Simulation summary

Within RPBE on r2SCAN+rVV10 geometries, one Ta atom on free-standing monolayer 1H-MoS2 with O substituting both S atoms of one column (remark: the same calculation in r2SCAN+rVV10 missed its lab check; a lower state that displaces an atom of the sheet isn't counted) is found to have a maximum binding energy over all sites, relative to the free atom (positive = bound) of 4.43 eV and an energy relative to an adatom on the pristine sheet at its deepest site of -2.12 eV.
Within LAK with a full core hole on r2SCAN geometries, an O atom (of a hydroxyl; neighbours In at 2.28 Å (which has 6 O), In at 2.30 Å (6 O), In at 2.31 Å (6 O); H at 0.977 Å; 0.98 Å from the defect) at interstitial H (charge +1; as a hydroxyl; nearest metals In at 2.6 Å, Zn at 2.7 Å, In at 2.7 Å, Ga at 2.7 Å and In at 2.8 Å) in amorphous In-Ga-Zn-O (In:Ga:Zn = 3:1:1) (broadening of 1 eV, energy axis shifted so the ZnO peak matches experiment) (remark: not checked against measurements; a learned potential made the glass) is found to have a cross section at the 1st of 2 maxima in the O K-edge NEXAFS spectrum of 1.64 Mb and an O K-edge XAS peak cross-section (peak 2 of 2) of 0.90 Mb.
Within r2SCAN-D4//ωB97X-D3(BJ), the gas-phase reaction MoOCl4 + C6H5OH → Mo(OC6H5)(OH)Cl4 (second reactant: a molecular model of a phenolic hydroxyl; surface modeled: an oxidised carbon mask, or a resist) (remark: not checked against measurements) is found to have an enthalpy barrier at 298 K with respect to the free reactants on the singlet potential energy surface of 70.4 kJ mol⁻¹.
Within r2SCAN+rVV10//rev-vdW-DF2, the reaction Ru(cod)(CO)3* → Ru(CO)3* + cod* on Ru(0001) (cod: 1,5-cyclooctadiene) (remark: this method puts whole depositions too far uphill; a ligand is bound by another atom than usual) is found to have a ΔE_rxn (species adsorbed separately) of -0.45 eV.
Ni replacing Hf (Ni(Hf)) in monoclinic HfO2 in P21/c, #14 (charge 0, spin 1, about C1 symmetry, nucleus: Hf with 7 O at 2.03 to 2.21 Å, 4.11 Å from the atom with the most spin) was studied in r2SCAN on HSE06 geometries (remark: hardly checked against measurements for such a metal; the ground state is unsure; the isotropic part lacks core polarization), where its ¹⁷⁷Hf isotropic hyperfine parameter a_iso equals -8.00 MHz and its axial hyperfine constant b of hafnium-177 with A∥ = a + 2b equals -0.21 MHz.
An O vacancy (charge +1; the missing O was bonded to 3 In and 1 Zn; nearest metals In at 2.0 Å, Zn at 2.1 Å, In at 2.3 Å, In at 2.3 Å and In at 3.7 Å) in amorphous In-Ga-Zn-O (In:Ga:Zn = 2:1:1) was studied in HSE06 on r2SCAN geometries (remark: not checked against measurements; a learned potential made the glass; it may ionize in a larger cell; this form is never the stable one in HSE06), where its root-mean-square width of the entire electron spin resonance spectrum arising from indium, gallium and hydrogen hyperfine interactions equals 173.2 mT, its standard deviation of the full EPR spectrum due to In, Ga and H hyperfine splittings excluding the largest-contributing nucleus equals 87.6 mT and its normalized participation ratio of the spin density (~170-atom cell) equals 0.099.
amorphous indium gallium zinc oxide (In:Ga:Zn = 4:1:1 in atomic ratio) with interstitial oxygen (at a site where it rests at charge 0 as a peroxide ion, with O bonded to In at 2.15 Å, In at 2.37 Å, and O bonded to In at 2.15 Å, In at 2.28 Å, In at 2.38 Å, Fermi level at the conduction band minimum, against ½O2) was studied in HSE06 (remark: a learned potential made the glass; not checked against measurements, and a related check on crystals missed; one site in one model), where its formation energy of the defect in the 0 charge state equals 0.83 eV and its formation energy of the defect in the -2 charge state equals -0.01 eV.
Within HSE06 on r2SCAN geometries, an O atom (bonded to 2 In and 1 Zn at 1.85 to 2.08 Å) in InGaZnO4 in the amorphous state (undefected host, quenched structure no. 4) (remark: such values missed their lab check; a learned potential made the glass) is found to have a nuclear quadrupole coupling constant C_Q of ¹⁷O of 4.84 MHz.
Within ωB97M-V//ωB97X-D3(BJ), the gas-phase dissociation GaMe2(OH2)⁺ → GaMe2 + H2O⁺ (remark: not checked against measurements) is found to have a dissociation energy at 0 K of 7.74 eV.
Within HSE06 on r2SCAN geometries, an H atom (of a hydroxyl; nearest O at 1.017 and 1.51 Å; its O has Zn at 1.94 Å (which has 5 O), In at 2.11 Å (5 O)) at interstitial H (charge +1; as a hydroxyl; nearest metals Zn at 2.3 Å, In at 2.4 Å, Ga at 2.5 Å, Zn at 2.7 Å and In at 3.0 Å) in amorphous In-Ga-Zn-O (In:Ga:Zn = 4:2:3) (remark: such values missed their lab check, which had only other elements; a learned potential made the glass; includes a lasting rearrangement of the glass) is found to have a ²H quadrupole coupling constant C_Q of 0.152 MHz and an asymmetry η_Q of the quadrupole coupling tensor of 0.15.
Within transition-state theory on r2SCAN+rVV10, (cyclopentadienyl)tris(dimethylamido)hafnium adsorbed on a full inhibitor layer of (dimethylamino)trimethylsilane (bound by SiMe3(NMe2) + H* → SiC3H9* + C2H7N; 2.8 per nm²) on amorphous SiO2 with 4.1 OH/nm² (lateral cell area 1.45 nm², under 10 Pa of gas) (remark: not checked against measurements; one patch of a glass that a learned potential made; the slab has a lower form; with estimated vibrations) is found to have a log₁₀ of the equilibrium fractional surface coverage of the undissociated molecule at 250 °C, reactions excluded of -10.0.
Within RPBE//rev-vdW-DF2, CHC* dissociation into CH* and C* on the Al-terminated Al3Ta(110) surface (remark: the saddle has no imaginary mode on a rigid slab) is found to have an E_TS − E_IS, with the adsorbed reactant as initial state of 1.28 eV.